{"compound": "MoSeI", "space_group": "F-43m", "method": "HSE", "calculated bandgap energy [eV]": 1.72}
{"compound": "cubic Al12Nb", "space_group": "Im-3, no. 204", "method": "r²SCAN", "remark": "metallic, and in good metals electrons carry most of the heat", "Pugh's ratio B/G": 3.02, "longitudinal elastic wave velocity (vl) [km/s]": 6.17, "transverse wave speed cT [km/s]": 2.95, "average elastic wave velocity vm [km/s]": 3.32, "Debye temperature [K]": 384, "κL,min [W/(m·K)]": 1.0}